First-principles data

1. GaN, Fe_Ga-Mg_Ga associate, charge -1, spin 5/2, about Cs symmetry, nucleus: Ga with 4 N at 1.91 to 1.96 Å, 3.16 Å from the atom with the most spin, mean of 2 alike: r2SCAN on HSE06 geometries CQ(⁶⁹Ga) -9.14 MHz, Voronoi spin population of the atom 0.015 electrons